First-principles data

## GaMnNb6 (Pm-3)
DFT-r2SCAN results
real dielectric function ε_1(633 nm): -9.3
Im(ε) at 633 nm: 29

## RuCo2Ba3O9 (Cm)
r2SCAN+U results
⟨V_Bader⟩(Ba): 21.9 Å³
⟨V_Bader⟩(Co): 6.9 Å³
⟨V_Bader⟩(Ru): 9.7 Å³
⟨V_Bader⟩(O): 12.1 Å³

## CePb2RbCl8 (P2/m)
r2SCAN+U shifted to the HSE06 gap results
direct absorption edge (α = 1 μm⁻¹): 5.52 eV
calculated onset–gap separation (E_onset − E_gap): 1.40 eV
direct absorption edge (α = 10 μm⁻¹): 6.42 eV
absorption coefficient at 589 nm from direct transitions: 0.00 per μm
ideal solar cell efficiency η (thickness L = 0.5 μm, direct absorption): 0.0 %

## UTlRbCl6 (P-31c)
r2SCAN+U results
U magnetic moment: 1.89 Bohr magnetons

## AuMgLaP2 (P3m1)
DFT-r2SCAN results
La 5d orbital occupancy per atom: 2.1
La 4f orbital occupancy per atom: 0.2
La 4f-band center vs. VBM (occupied states): -2.05 eV
Au 5d orbital occupancy per atom: 9.7
Au 5d-band center vs. VBM (occupied states): -4.89 eV
P 3p orbital occupancy per atom: 4.2

## ZrCrO4 (P2/c)
r2SCAN+U results
effective mass of electrons at an angle of 21° to [10−1]: 1.4 m_e
effective mass of electrons at an angle of 18° to [101]: 5.3 m_e

## Cs2PbCd2S4 (C2/m)
r2SCAN+rVV10 results
valence-band separation E_v1 − E_v2: 0.78 eV

## CoLa2B10 (Pbam)
DFT-r2SCAN results
B 2p orbital occupancy per atom: 2.4
boron 2p band centre (filled states only, Fermi level at zero): -4.80 eV

## Sr6Ca2Co5Fe3O24 (P1)
r2SCAN+U results
⟨V_Bader⟩(Sr): 14.9 Å³
⟨V_Bader⟩(Ca): 11.7 Å³
⟨V_Bader⟩(Co): 6.9 Å³
⟨V_Bader⟩(Fe): 6.6 Å³
⟨V_Bader⟩(O): 11.8 Å³

## AlSc2Na3O6 (C2/m)
DFT-HSE06 results
calculated E_g^dir: 6.38 eV
calculated band-gap energy (incl. SOC): 6.11 eV

## Li2MgH4 (Pbam)
DFT-r2SCAN results
average partial charge on lithium by Bader partitioning: 0.88 e
average partial charge on magnesium by Bader partitioning: 1.67 e
average partial charge on hydrogen by Bader partitioning: -0.86 e

## TiYKO4 (Pbcm)
r2SCAN shifted to the HSE06 gap results
direct absorption edge (α = 1 μm⁻¹): 4.26 eV
calculated onset–gap separation (E_onset − E_gap): 0.23 eV
direct absorption edge (α = 10 μm⁻¹): 5.50 eV
absorption coefficient at 589 nm from direct transitions: 0.00 per μm
ideal solar cell efficiency η (thickness L = 0.5 μm, direct absorption): 0.0 %

## Sr4NTe2 (I4/mmm)
r2SCAN+rVV10 results
electronic density of states N(E_F) with SO coupling: 0.40 per eV per atom

## PbAl2Se2S2 (Cccm)
r2SCAN+rVV10 results
⟨V_Bader⟩(Pb): 25.3 Å³
⟨V_Bader⟩(Al): 5.6 Å³
⟨V_Bader⟩(Se): 35.0 Å³
⟨V_Bader⟩(S): 31.8 Å³

## LaNi2BiAs (P4/nmm)
DFT-r2SCAN results
plasma energy: 3.55 eV
RMS Fermi velocity: 5.04 ×10⁵ m/s
resistivity–mean free path product (ρλ): 20.6 ×10⁻¹⁶ Ω m²
minimum plasma energy ħω_p: 2.51 eV
maximum plasma frequency: 3.97 eV
resistivity scaling figure of merit ρλ for the best axis: 16.2 ×10⁻¹⁶ Ω m²

## La2Zn4GaSi3 (P-4m2)
DFT-r2SCAN results
magnitude of e²qQ/h at the Ga site: 40.3 MHz
maximum gallium nuclear quadrupole resonance (NQR) frequency: 20.1 MHz